{"formula": "Mo", "sg": "Im-3m", "case": "substitutional-interstitial Ti-B pair (Ti on the Mo site), 108-atom host supercell", "xc": "RPBE on rescaled r²SCAN geometries", "remark": "not checked against measurements; the interaction reaches far, so further shells and periodic images may matter; only an order of magnitude, with no vibrational entropy", "log₁₀ K_pair at 100 °C (dilute-limit equilibrium ratio of pair concentration to the product of isolated-solute concentrations, all per host atom)": 1.9, "log₁₀ K_pair at 400 °C (dilute-limit equilibrium ratio of pair concentration to the product of isolated-solute concentrations, all per host atom)": 1.6}